| crystal | method | remark | result |
|---|---|---|---|
| isolated Ag adatom on Al(111) under 3% biaxial tensile strain | transition-state theory on r2SCAN+rVV10 | not checked against measurements; only a scale, as the barrier is under 3 kT | k_hop per path along the easiest direction (T = 25 °C) 1.1e+11 s⁻¹; k_hop per path along the easiest direction (T = 100 °C) 1.8e+11 s⁻¹; k_hop per path along the easiest direction (T = 250 °C) 3.4e+11 s⁻¹; k_hop per path along the easiest direction (T = 400 °C) 4.7e+11 s⁻¹ |
| isolated Pt adatom on Ru(0001) under 3% biaxial tensile strain | transition-state theory on r2SCAN+rVV10 | not checked against measurements; the prefactor is assumed, and may be tenfold off | k_hop per path along the easiest direction (T = 25 °C) 13000 s⁻¹; k_hop per path along the easiest direction (T = 100 °C) 890000 s⁻¹; k_hop per path along the easiest direction (T = 250 °C) 1.2e+08 s⁻¹; k_hop per path along the easiest direction (T = 400 °C) 2e+09 s⁻¹ |
| lone Mn adatom on 1.5% biaxially compressed Pt(111) | transition-state theory on PBEsol with r2SCAN+rVV10's prefactor | not checked against measurements | k_hop per path along the easiest direction (T = 25 °C) 7e+09 s⁻¹; k_hop per path along the easiest direction (T = 100 °C) 2.3e+10 s⁻¹; k_hop per path along the easiest direction (T = 250 °C) 8.8e+10 s⁻¹ |
| single In adatom on the Cu(110) surface | transition-state theory on PBEsol with r2SCAN+rVV10's prefactor | the same calculation in r2SCAN+rVV10 missed its lab check on barriers | k_hop per path along the easiest direction (T = 25 °C) 3.5e+08 s⁻¹; k_hop per path along the easiest direction (T = 100 °C) 1.9e+09 s⁻¹; k_hop per path along the easiest direction (T = 250 °C) 1.3e+10 s⁻¹; k_hop per path along the easiest direction (T = 400 °C) 3.7e+10 s⁻¹ |
| isolated Mn adatom on Au(111) under 1.5% biaxial tensile strain | transition-state theory on PBEsol with r2SCAN+rVV10's prefactor | not checked against measurements; only a scale, as the barrier is under 3 kT | k_hop per path along the easiest direction (T = 25 °C) 1.7e+11 s⁻¹; k_hop per path along the easiest direction (T = 100 °C) 3e+11 s⁻¹; k_hop per path along the easiest direction (T = 250 °C) 5.6e+11 s⁻¹; k_hop per path along the easiest direction (T = 400 °C) 7.9e+11 s⁻¹ |
| single Co adatom on bare rutile TiO2(110) | transition-state theory on r2SCAN+rVV10 | this method missed its lab check on barriers; the adatom is metastable, as it's lower once it enters or rearranges the surface; may depend on the cell and k-mesh; depends on the slab's thickness | k_hop per path along the easiest direction (T = 25 °C) 350 s⁻¹; k_hop per path along the easiest direction (T = 100 °C) 37000 s⁻¹; k_hop per path along the easiest direction (T = 250 °C) 7.5e+06 s⁻¹; k_hop per path along the easiest direction (T = 400 °C) 1.4e+08 s⁻¹ |
| Mn single adatom on one-layer WSe2, 3% biaxial stretch | transition-state theory on r2SCAN+rVV10 | this method missed its lab check on barriers; may depend on the cell and k-mesh | k_hop per path along the easiest direction (T = 25 °C) 2.2e+07 s⁻¹; k_hop per path along the easiest direction (T = 100 °C) 2.5e+08 s⁻¹; k_hop per path along the easiest direction (T = 250 °C) 3.9e+09 s⁻¹; k_hop per path along the easiest direction (T = 400 °C) 1.8e+10 s⁻¹ |
| a single Pt adatom on monolayer WS2 under 1.5% of biaxial tension | transition-state theory on PBEsol with r2SCAN+rVV10's prefactor | the same calculation in r2SCAN+rVV10 missed its lab check on barriers | k_hop per path along the easiest direction (T = 25 °C) 0.17 s⁻¹; k_hop per path along the easiest direction (T = 100 °C) 90 s⁻¹; k_hop per path along the easiest direction (T = 250 °C) 110000 s⁻¹; k_hop per path along the easiest direction (T = 400 °C) 5.9e+06 s⁻¹ |
| isolated Ni adatom on Co(0001) under 1.5% biaxial tensile strain | transition-state theory on RPBE | not checked against measurements | k_hop per path along the easiest direction (T = 25 °C) 7.5e+09 s⁻¹; k_hop per path along the easiest direction (T = 100 °C) 2.4e+10 s⁻¹; k_hop per path along the easiest direction (T = 250 °C) 9.4e+10 s⁻¹ |
| single Au adatom on bare CoSi2(111), ending in a Si-Co-Si trilayer | transition-state theory on rev-vdW-DF2 with r2SCAN+rVV10's prefactor | the same calculation in r2SCAN+rVV10 missed its lab check on barriers | k_hop per path along the easiest direction (T = 25 °C) 700000 s⁻¹; k_hop per path along the easiest direction (T = 100 °C) 1.9e+07 s⁻¹; k_hop per path along the easiest direction (T = 250 °C) 8.6e+08 s⁻¹; k_hop per path along the easiest direction (T = 400 °C) 7.1e+09 s⁻¹ |